First-principles data

## SrB2PbO6 (space group R-3), neutral Sr vacancy, 40-atom cell, from the pure elements
MACE-MPA-0 (machine-learned potential) results
defect formation energy: 9.37 eV

## Fr2Ni3S4 (space group Fmmm), neutral Ni vacancy (site 1 of 2), 36-atom cell
RS-DDH results
calculated width of the largest electronic gap close to EF: 1.069 eV
total spin magnetic moment of the cell: 2 μB
largest atomic spin magnetic moment: 0.226 μB

## trigonal RbNaPtF6 (space group P312), neutral interstitial F, 27-atom cell, μi = μi(pure element)
DFT-PBEsol results
defect formation energy: 0.02 eV

## tetragonal ordered Cd0.25Hg0.75Se (space group I-42m)
Stillinger-Weber (force field) results
Voigt–Reuss–Hill shear modulus: 21.54 GPa
E_Hill: 56.79 GPa
C11: 74.08 GPa
C12: 41.19 GPa
C13: 41.02 GPa
C33: 74.23 GPa